transition-state theory on HSE06-D3(BJ)//r2SCAN+rVV10 predicts that the reaction O-H* + Y(MeCp)3 → O-Y(MeCp)2* + MeCpH (Y(MeCp)3 = tris(methylcyclopentadienyl)yttrium) at a full inhibitor layer of aniline (bound by aniline + OH* → C6H6N* + H2O; 4.2 per nm²), less one molecule per cell, on amorphous HfO2 with 6.7 OH per nm² (1.19 nm² cell, gas at 10 Pa) (remark: not checked against measurements; a surface atom is drawn up, over an unknown barrier; an unconfirmed saddle; one patch of a glass that a learned potential made; with estimated vibrations) has a log10 of the net turnover frequency in s⁻¹ at 150 °C, neglecting competing reactions of -21.8, a log10 of the net turnover frequency in s⁻¹ at 250 °C, neglecting competing reactions of -18.3 and a log10 of the net turnover frequency in s⁻¹ at 350 °C, neglecting competing reactions of -15.8. transition-state theory on r2SCAN+rVV10 predicts that the reaction O-H* + RuCpEt(CO)2 → O-Ru(C5H5)(CO)2* + C2H6 (RuCpEt(CO)2 = dicarbonyl(cyclopentadienyl)(ethyl)ruthenium) at a full inhibitor layer of bis(dimethylamino)dimethylsilane (bound by SiMe2(NMe2)2 + H* → SiC4H12N* + C2H7N; 2.1 per nm²), less one molecule per cell, on amorphous SiO2 with 4.1 OH per nm² (1.45 nm² cell, gas at 10 Pa) (remark: not checked against measurements; one patch of a glass that a learned potential made; the reference layer relaxed to a lower form; the slab has a lower form; with estimated vibrations) has a log10 of the net turnover frequency in s⁻¹ at 150 °C, neglecting competing reactions of -14.7, a log10 of the net turnover frequency in s⁻¹ at 250 °C, neglecting competing reactions of -12.1 and a log10 of the net turnover frequency in s⁻¹ at 350 °C, neglecting competing reactions of -10.3. transition-state theory on rev-vdW-DF2//r2SCAN+rVV10 gives the reaction [C5H8N]* + Hf(NMe2)4 → NMe2* + [C5H8N]Hf(NMe2)3* (Hf(NMe2)4 = tetrakis(dimethylamido)hafnium) at a full inhibitor layer of pentanenitrile (bound by BuCN → C5H8N* + ½ H2; 2.7 per nm²) on pristine W(110) (1.48 nm² cell, gas at 10 Pa) (remark: not checked against measurements; the product can fall back, so it assumes a further step that takes 1 s; the top may be a constrained point on the way into the layer; with estimated vibrations) a log10 of the net turnover frequency in s⁻¹ at 150 °C, neglecting competing reactions of -24.6, a log10 of the net turnover frequency in s⁻¹ at 250 °C, neglecting competing reactions of -23.7 and a log10 of the net turnover frequency in s⁻¹ at 350 °C, neglecting competing reactions of -23.0.